crystal; space group; case; theory; electron effective mass [electron masses]; expt.
wurtzite boron phosphide; -; -; GFN1-xTB (tight binding); 0.54; BP (zincblende, F-43m): electron mass = 0.67 m_e (300 K)
21R-SiC; R3m; +0.8% biaxial strain in the (0001) plane; GFN1-xTB (tight binding); 0.57; unstrained SiC (phase not stated): electron mass = 0.6 m_e (mean value)
ordered Ga0.5Al0.5N; P3m1, no. 156; uniaxial strain ∥ [1-100]: +2%; GGA-PBE; 0.23; -
GeZrO4; Cmmm, no. 65; -; GGA-PBEsol; 0.35; -